Computed values

Formula  Symmetry  System  Theory  Remark  Result
ordered Mg$_{0.5}$Hg$_{0.5}$Se  P3m1  -1.5% uniaxial deformation along [1$\bar{1}$00]  SevenNet-l3i5 (machine-learned potential)  -  volume 28.8 Å³ per atom
HfSiO4  P2/c  at 8 GPa  DFT-PBEsol  doubtful  hole mass (harmonic mean over directions) 1.913 m_e
Ti3WIrCu5  Amm2  at 4 GPa  DFT (LDA)  -  density of states within about 0.2 eV of the Fermi level 0.654 states/eV per atom
PdNiSi  F$\bar{4}$3m  -  DFT-PBEsol  -  density 7.594 g/cm³; mean distance to the nearest neighbour 2.394 Å; lattice constant a 5.529 Å; mean distance from the Pd site to its 4 nearest neighbours 2.394 Å